DFT results

Within r2SCAN meta-GGA, diffusion of interstitial Au in wurtzite beryllium monoxide (space group No. 186) (path: the lowest for long-range travel within one plane, charge +1) (remark: a rival form or path lies close; it may have changed its form; not checked against measurements) is found to have a diffusion barrier at -2% equibiaxial strain in the (001) plane of 1.213 eV.